Computed values

- CaNbRh (space group P4/nmm), Ba_Ca, 1 in 8: DFT-PBEsol energy of substitution 0.7 eV
- Nb5Te4 (space group I4/m), As_Nb (7-fold site), 1 in 15: DFT-PBEsol energy of substitution 1.1 eV
- ZrTi2V3C6 (space group C2/m), Mn substituting for Ti, 1 in 4: DFT-PBEsol (remark: doubtful: it relaxed to a cell whose proportions differ from the given one's by over 8%) energy of substitution 2.9 eV
- L12 Ni3Sn (space group Pm-3m), Zr substituting for Ni, 1 in 24: DFT-HSE06 energy of substitution -0.1 eV
- ordered Sn0.5Ge0.5Se0.5Te0.5 (space group Cm), Sb_Se, 1 in 9: DFT-HSE06 (remark: doubtful: it includes the strain energy of another functional's geometry) energy of substitution 1.2 eV
- C15 TiCr2, Cd_Ti, 1 in 8: OFR2 energy of substitution 2.1 eV
- WMoCrC3 (space group P-6), Ti substituting for Cr, 1 in 6: MS-B86bl (remark: doubtful: it includes the strain energy of another functional's geometry) energy of substitution -0.6 eV
- Fe5Si (space group P-3m1), Sn_Si, 1 in 6: GAM (remark: doubtful: it includes the strain energy of another functional's geometry) energy of substitution 2.3 eV
- Ba2UCuO6 (space group I4/m), S_O (4-fold site), 1 in 18: SevenNet-0 (machine-learned potential) energy of substitution 2.5 eV
- alpha-TiAu, Zn_Au, 1 in 16: PET-MAD-S 1.6 (machine-learned potential) energy of substitution 0.6 eV
- L12 Au3Cu, Ge_Cu, 1 in 8: SCAN+rVV10 (remark: doubtful: it includes the strain energy of another functional's geometry) energy of substitution 0.8 eV
- ordered MoS1.25Se0.5Te0.25, Cl_Se (site 2 of 2) in a sheet, 1 in 8: DFT-PBEsol energy of substitution 0.9 eV
- Rb2TeO4 (space group I4/mmm), N substituting for O (next to 2 Te), 1 in 20: SevenNet-0 (machine-learned potential) energy of substitution 4.3 eV
- RuNiCu8Al2 (space group P3m1), Pt substituting for Ni, 1 in 4: DFT-PBEsol energy of substitution -0.3 eV
- wolframite indium orthotantalate, Pd_Ta, 1 in 4: DFT-HSE06 energy of substitution 11.7 eV
- AlB2 (space group P6/mmm), F substituting for B, 1 in 36: DFT-r2SCAN (remark: doubtful) energy of substitution 1.1 eV